First-principles data

## (111)-oriented RhIn2 surface [Fddd]
r2SCAN results
E_vac − EF: 4.2 eV

## impurity atom of mercury in the Al14Ga19In3N36 lattice
HSE06 momentum matrix elements and transition energies results
electron radiative capture coefficient: 0.533 10⁻¹³ cm³/s

## (11-23)-oriented KCoO2 surface [R-3m], ISPIN = 1
r²SCAN+rVV10 results
specific surface energy: 1.1 J m⁻²

## ZnTe (dopant: Cu, doping density: 10^16.7/cm³, growth: 900 °C at anion share 0.75)
HSE (33% exact exchange) defect energies in mass action results
common logarithm of the number of holes per cubic centimeter: 17.36
log₁₀ of the solubility C_sol in cm⁻³: 21.49
dopant supersaturation: -1.42 eV